Computed values

* bare MgO(100) surface, Cl atom (bonded to Al) of intact adsorbed AlCl3, coverage 0.71 per nm²: r²SCAN+rVV10 bond distance R(Cl–Al) 2.12 angstrom, height relative to the topmost heavy atom of the surface before adsorption 3.1 angstrom
* bare RuAl(110) surface, Cl atom (bonded to Al and 2 Ru of the surface) of adsorbed atomic Cl, coverage 1.00 per nm²: r²SCAN+rVV10 adsorbate–surface Cl–Al bond length 2.42 angstrom, shortest adsorbate–surface Cl–Ru distance 2.47 angstrom, longest Cl–Ru bond length to the surface 2.48 angstrom, height relative to the topmost heavy atom of the surface before adsorption 1.9 angstrom
* AlN(0001), with three F for every four top Al atoms, Cl atom (bonded to Al of the surface) of reacted AlCl3 (split into AlCl2 (on Al and F) and Cl (on Al)), coverage 1.00 per nm²: r²SCAN+rVV10 (remark: the slab has an unscreened polarization field; other products may be lower) adsorbate–surface Cl–Al bond length 2.14 angstrom, height relative to the topmost heavy atom of the surface before adsorption 0.4 angstrom
* adsorbate-free (111) surface of CoSi2 with Si/Co/Si as its top three atomic layers, Cl atom (bonded to Al) of intact adsorbed AlCl3, coverage 0.91 per nm²: r²SCAN+rVV10 bond distance R(Cl–Al) 2.11 angstrom, height relative to the topmost heavy atom of the surface before adsorption 3.3 angstrom
* bare NiAl(110) surface, Cl atom (bonded to Al and 2 Ni of the surface) of reacted WCl6 (split into Cl4W (on Al and Ni) and 2 × Cl (on Al and Ni)), coverage 1.08 per nm²: r²SCAN+rVV10 (remark: other products may be lower) adsorbate–surface Cl–Al bond length 2.30 angstrom, shortest adsorbate–surface Cl–Ni distance 2.37 angstrom, longest Cl–Ni bond length to the surface 2.49 angstrom, height relative to the topmost heavy atom of the surface before adsorption 1.6 angstrom
* Cl-terminated Si(100)-(2×1) (one Cl per dimer atom), surface Cl atom (bonded to Al of the adsorbate; 2.5 Å above the adsorbate-free surface's top heavy atom) beside reacted AlMe2(OiPr) (split into C4H10AlClO (with Cl from the slab, with no bond to the surface) and CH3 (on Si)), coverage 0.85 per nm²: r²SCAN+rVV10 (remark: other products may be lower) Cl–Al bond length to the adsorbate 2.11 angstrom
* amorphous SiO2 with 4.1 F per nm², Cl atom (in CH3AlCl; bonded to Al) of reacted AlMe2Cl (split into CH3AlCl (on O) and CH3 (on Si)), coverage 0.69 per nm²: r²SCAN+rVV10 (remark: one small patch, and a learned potential made the glass; the surface is metastable, as it has a lower form; other products may be lower) bond distance R(Cl–Al) 2.13 angstrom, height relative to the topmost heavy atom of the surface before adsorption 0.5 angstrom